DFT results

According to r2SCAN+rVV10, Zr_Sc in CoGaIrSc (F-43m) (1/8 substitution) (remark: doubtful) has a spin polarisation of the electronic states near the Fermi level of 17.64 % and a net μ_spin per cell of 2.715 μB.
According to DFT (r2SCAN), Ag8Ga2Sb (C2/m) has a formation energy per atom of 0.04 eV per atom.
According to DFT (PBEsol), the ClFeO2Sr (010) surface (C2/m) (film 7.8 angstroms in thickness) (remark: not the ground state) has a conduction band minimum below the vacuum level of 3.55 eV.
According to DFT (PBEsol), the AsRhZr (110) surface (F-43m) (film 6.4 angstroms in thickness) has a surface energy of 1.90 J/m^2.
At the DFT (PBEsol) level, a neutral Ag vacancy (6-fold site) in Ca6Ag16N (Im-3m) (46-atom cell, from the pure elements) shows an E_f of 0.79 eV.
At the hybrid DFT (HSE06) level, the CHfSZr (11-20) surface (R3m) (film 10.1 angstroms in thickness) shows an electronic density of states near the Fermi level (within about 0.2 eV) of 0.270 states/eV per atom.
At the hybrid DFT (HSE06) level, HgTe3Zn2 (C2) shows a computed widest band gap in the vicinity of the Fermi level of 1.160 eV and a computed E_gap (HOMO-LUMO) of 1.160 eV.
According to rVV10, NiPt4U (F-43m) has a V/N of 17.7 Å3/atom.
According to hybrid DFT (HSE06), a neutral In-on-Ba antisite (18-fold site) in Ba3In5 (P63/mmc) (32-atom cell, Ba-rich) (remark: doubtful: it includes the strain energy of another functional's geometry) has an E_f of 2.63 eV.
At the DFT (r2SCAN) level, O_N in B2CaCo2N (I4/mmm) (1/5 substitution) shows a lattice parameter a of 3.445 Å, a unit-cell parameter c of 10.38 Å, a mean distance between the dopant and its 2 nearest neighbours of 1.563 Å and a relative change in mean atomic volume of -0.271 %.
According to MACE-MPA-0 (machine-learned potential), Au8FeMnZn6 (I4/mmm) has a V/N of 16.1 Å3/atom.
According to hybrid DFT (HSE06), the LuNi (010) surface (Pnma) (film 6.0 angstroms in thickness) has a computed band gap of 0.00 eV.
At the hybrid DFT (HSE06) level, Te_As (next to 1 Al and 3 In) in AlAs2In2Sb (Cm) (1/12 substitution) shows a computed widest band gap in the vicinity of the Fermi level of 0.635 eV and a computed E_gap (HOMO-LUMO) of 0.000 eV.
At the DFT (PBEsol) level, the (100) surface of MgCd2SSe2 (Cmc21) (12.6 Å film) shows a computed band gap of 1.92 eV.
According to DFT (PBEsol), Mn substituting for Cu (site 1 of 4) in Mg3Cu8In (Cm) (1 in 24) (remark: doubtful) has a net μ_spin per cell of 3.013 μB.
At the optPBE-vdW level, ScFeSi (P4/nmm) shows an electronic density of states near the Fermi level (within about 0.4 eV) of 0.778 states/eV per atom.
According to DFT (LDA), S3Se7Sn3Zr2 (Cm) has an electronic density of states near the Fermi level (within about 0.4 eV) of 0.257 states/eV per atom.
According to rev-vdW-DF2, Y2Pd3ZnSi4 (P-4m2) has an electronic density of states near the Fermi level (within about 0.4 eV) of 0.338 states/eV per atom.
At the hybrid DFT (HSE06) level, a neutral Nb vacancy (site 1 of 3) in Nb5W2 (I4/mmm) (35-atom cell, W-rich) (remark: doubtful: it includes the strain energy of another functional's geometry) shows an E_f of 3.11 eV.
According to r2SCAN+rVV10, a vanadium-on-Ti substitution (next to 2 As, 3 Ga and 10 Ti) in As3Ga3Ti10 (P-62m) (1/20 substitution) has an electronic density of states near the Fermi level (within about 0.4 eV) of 0.677 states/eV per atom, a spin polarisation of the electronic states near the Fermi level of 4.81 % and a maximum atom-resolved spin moment of 1.508 μB.
According to DFT (r2SCAN), V_I⁰ in Br5Cs2IZr (I4mm) (calculated in a cell of 36 atoms) has a net μ_spin per cell of 1 μB and a maximum atom-resolved spin moment of 0.410 μB.
At the hybrid DFT (HSE06) level, Co4FeTa (F-43m) shows an electronic density of states near the Fermi level (within about 0.4 eV) of 0.375 states/eV per atom, a spin polarisation of the electronic states near the Fermi level of 0.53 % and a maximum atom-resolved spin moment of 3.355 μB.
According to hybrid DFT (HSE06), the (010) surface of TlHfS2Cl (P21/m) (12.8 Å film) has a computed band gap of 2.13 eV.
At the DFT (PBEsol) level, Cr substituting for Nb in ZrNbV2Ge2 (P4mm) (1 in 4) shows an electronic density of states near the Fermi level (within about 0.4 eV) of 0.582 states/eV per atom, a spin polarisation of the electronic states near the Fermi level of 9.06 %, a net μ_spin per cell of 1.858 μB and a maximum atom-resolved spin moment of 2.226 μB.
At the rigid-ion Morse (force field) level, Zr4Ti3SnO16 (Pmm2) shows a V/N of 11.9 Å3/atom.
According to PET-MAD-S 1.6 (machine-learned potential), Al2B3GaN6 (P31m) has an isotropic shear modulus μ (Hill approximation) of 141.4 GPa, a Young's modulus (Voigt–Reuss–Hill average) of 360.2 GPa, a max. Γ phonon freq. (computed cell) of 1050 cm⁻¹, an energy of mixing ΔE_mix (reference states: AlBN2 and GaBN2, both in space group P3m1) of -2.789 meV per atom, a Poisson's ratio (Voigt–Reuss–Hill average) of 0.274 and an empirically estimated Vickers hardness of 21.34 GPa.
At the DFT (r2SCAN) level, a neutral Ba vacancy (next to 2 Ba, 6 Ca and 4 Sr) in Ba3Sr3Ca8 (P-1) (28-atom cell) shows an electronic density of states near the Fermi level (within about 0.4 eV) of 1.282 states/eV per atom.
At the optB88-vdW level, a neutral Ca vacancy in CaLaPd2As2 (P-3m1) (24-atom cell, from the pure elements) (remark: doubtful: it includes the strain energy of another functional's geometry) shows an E_f of 4.07 eV.
At the DFT (PBEsol) level, Cd2NbO7Ta (Cm) shows a me* of 0.72 m_0.
At the r2SCAN+rVV10 level, Ag2NiPd3V6 (C2/m) shows a V/N of 13.8 Å3/atom.
At the hybrid DFT (HSE06) level, a neutral Cu-on-Pt antisite (5-fold site) in Y2Pt3CuGa4 (P-4m2) (30-atom cell, from the pure elements) (remark: doubtful: it includes the strain energy of another functional's geometry) shows an E_f of 1.62 eV.
According to r2SCANh, F_i⁰ in λ-manganese(IV) oxide (calculated in a cell of 24 atoms) (remark: not the ground state) has a computed widest band gap in the vicinity of the Fermi level of 1.847 eV, a computed E_gap (HOMO-LUMO) of 1.847 eV, a net μ_spin per cell of 25 μB and a maximum atom-resolved spin moment of 2.798 μB. When undoped MnO2 (β, P42/mnm) is measured, the band gap is 0.26 eV.